Calculated properties

Calculations on a single Sn adatom at a close-packed step on the Pt(100) surface with transition-state theory on r2SCAN+rVV10 (remark: this method missed its lab check on barriers; the program warned about an electronic state) yield a terrace hopping rate per path at 25 °C of 0.022 s⁻¹, a terrace hopping rate per path at 100 °C of 15 s⁻¹, a terrace hopping rate per path at 250 °C of 25000 s⁻¹ and a terrace hopping rate per path at 400 °C of 1.5e+06 s⁻¹.
With HSE06 ΔSCF, we obtain for an N atom (bonded to 1 H at 1.02 Å and 3 Ga at 1.92 to 1.95 Å; 3.2 Å from the defect's centre; 1.0 Å into the GaN from the interface at the N face (000-1) of GaN) at a Si dangling bond (backed by three N) with added OH (charge 0; 1.4 Å into the amorphous Si3N4 from the interface at the N face (000-1) of GaN) in a stack of Si3N4 on the polar faces of GaN (remark: atoms' shifts narrowly missed their lab check; one small model of the interface) a N 1s binding energy minus its average over interior sites of the GaN without the defect of 0.74 eV.
Calculations on thermal ALD of Ir on Ir(100) from Ir(MeCp)(chd), then N2H4 (doses: 10 Pa for 2 s then 100 Pa for 10 s, with 5 s purges, chd: 1,3-cyclohexadiene) with a mean-field microkinetic model on optB88-vdW//rev-vdW-DF2 (worse than guessing on published processes) (remark: this model missed its lab check; the precursor already loosens a ligand as it lands; the model has no sink for the precursor's carbon, so any that stays limits growth; no growth of Ir, with solid C favoured; that may be false, as this functional puts deposition too far uphill) yield a net per-cycle Ir growth at 100 °C of 0.00 atoms/nm² and a net per-cycle Ir growth at 200 °C of 0.032 atoms/nm².
With rev-vdW-DF2, we obtain for an ordered monolayer of the thiol C11H24OS (R-SH → RS* + ½ H2, R = 11-hydroxyundecyl) on bare Ta(110) (remark: this kind of calculation missed its lab check) a most stable coverage by energy per molecule (among 3.72, 4.35 and 5.21) of 3.72 molecules/nm².
With HSE06 (partly with r2SCAN force constants) + T-matrix and Boltzmann transport, we obtain for H on Se's site in zinc-blende ZnSe (space group F-43m) (charge +1, H relaxed off the site, no free-carrier scattering, 1e20 defects/cm³) (remark: the same calculation in r2SCAN missed its lab check on dopants that give free carriers; the defect's scattering is probably a little low) an avg. phonon-defect scattering rate (ΔIFC only, f = 0.5 THz) of 0.33 ns⁻¹, an avg. phonon-defect scattering rate (ΔIFC only, f = 1 THz) of 12 ns⁻¹, an avg. phonon-defect scattering rate (ΔIFC only, f = 1.5 THz) of 110 ns⁻¹, an avg. phonon-defect scattering rate (ΔIFC only, f = 2 THz) of 69 ns⁻¹ and an avg. phonon-defect scattering rate (ΔIFC only, f = 3 THz) of 63 ns⁻¹.
Calculations on an adlayer of atomic Cl on Al/Cu-terminated η2-CuAl(001) (axes b < c < a) (1.23 nm² cell) with RPBE//rev-vdW-DF2 (remark: not checked against measurements; the surface itself rearranges; may be far too high, as forms that rebuild the surface were set aside) yield an integral formation energy per adsorbate at 10.6 nm⁻², referred to gaseous Cl₂ of -1.61 eV.
Calculations on the reaction Si2H6* → SiH3SiH2* + H* on Si-terminated TaSi2(10-12) precovered with 7.9 Br per nm² (1.53 nm² cell) with RPBE//rev-vdW-DF2 (remark: the surface itself rearranges; it may split as it lands; the layer has a lower arrangement that the search missed; the saddle has no imaginary mode on a rigid slab; the layer rearranges into a higher form than its reference, and a lower one may exist; may include a further rebuilding of the surface; DFT didn't follow the whole path; the reactant is unbound in this method, so this means little) yield an energy barrier for the surface reaction from the adsorbed initial state of 1.97 eV.
Calculations on interstitial H near the Ge(001)/SiO₂ interface (5.6 Å into the amorphous SiO2 from interface 2, bonded to 1 O at charge +1, bonded to 1 Si at charge -1) with HSE06 (remark: one site in one model) yield a total spin moment in charge state 0 of 1 μB, an IAO-based partial atomic charge on H at total charge 0 of 0.00 e and a Hirshfeld spin on the main spin-bearing atom, H, q = 0 of 0.72 μB.
With r2SCAN+rVV10, we obtain for the etch step (*Ge)(*GeH)2Ge• + CHF3(g) → (*Ge)(*GeH)2GeF + CHF2(g) (the dangling bond taking F from CHF3) on Ge(110):H (1 H per top Ge) (1.36 nm² cell) (remark: this method missed its lab check on barriers; semilocal DFT tends to lower or remove radicals' barriers) a ΔE‡ relative to the adsorbed reactants of 1.38 eV, an energy of the transition state with respect to the infinitely separated reactants of 1.20 eV, an activation energy of the reverse reaction starting from the adsorbed products of 0.78 eV and a maximum energy increase from any state to any later state along the reaction path, counting desorption of 1.38 eV.
With PBEsol on HSE06 geometries, we obtain for Fe on Ga's site next to P on N's site in wurtzite GaN (space group P63mc) (charge -1, spin 2, about Cs symmetry, nucleus: Ga with 4 N at 1.91 to 1.96 Å, 3.14 Å from the atom with the most spin, mean of 2 alike) (remark: the isotropic part lacks core polarization) a ⁶⁹Ga isotropic hyperfine coupling of 19.7 MHz and a ⁶⁹Ga anisotropic hyperfine parameter b (A∥ = a + 2b) of 0.96 MHz.
Calculations on O-site C with added F close to the a-Al₂O₃/a-InGaZnO₄ interface (1.2 Å into the amorphous InGaZnO4 from interface 1) with r2SCAN (remark: one site in one model; includes a wider rearrangement of the stack; an unsure charge correction; its depth differs with its charge; not checked against measurements) yield an energy released on binding a free F atom, with the Fermi level at the valence-band maximum of amorphous InGaZnO₄ of 3.31 eV, an energy gain on capture of a free F atom (positive if bound), Fermi level at the centre of the a-InGaZnO₄ gap of 4.06 eV and a detachment energy of fluorine as a free atom when the Fermi level lies at the conduction band edge of amorphous InGaZnO₄ of 4.82 eV.
With r2SCAN+rVV10, we obtain for the band of the antisymmetric Ge-H stretch of GeH3 bonded to Si (4 modes per cell) at the reacting site after the step Ge2H6(g) → GeH3* + GeH3* (at two neighbouring top atoms (bare Si and bare Si)) on Si(111) covered with hydrogen except at the reacting site (1.2 nm² cell) (remark: the product may have lower forms) a harmonic wavenumber of the lowest mode in the band of 2138 1/cm and an ω_harm (highest mode of the band) of 2148 1/cm.